compound; space group; functional; remark; formation energy [eV/atom]
Ca3Zn; Cmcm; DFT (r2SCAN); -; -0.12
MnFeCo3Ni2Pd; C2/m; PET-OMat-S (machine-learned potential); -; 0.00
Y3Pd2Al; P4/mmm; DFT (r2SCAN); -; -0.76
CaTiAs2O8; P-3; MACE-MPA-0 (machine-learned potential); doubtful; -2.14
Ce3FeIn; Pm-3m; DFT (PBEsol); -; -0.18
Mn4N3; I4/mmm; DFT (r2SCAN); doubtful: it includes the strain energy of another functional's geometry; -0.42
Cu2HPTe4; P1; hybrid DFT (HSE06); doubtful: it includes the strain energy of another functional's geometry; 0.03
HfPt8; I4/mmm; MACE-MPA-0 (machine-learned potential); -; -0.52
Sn4HgSe5; I4/m; PET-OMat-S (machine-learned potential); -; -0.36
VRe; Pm-3m; revTPSS; -; -0.37
Pb3Sn2O7; R-3c; DFT (r2SCAN); doubtful: it includes the strain energy of another functional's geometry; -1.40
Mn4Co3Pd; P4/mmm; PET-OMat-S (machine-learned potential); -; -0.07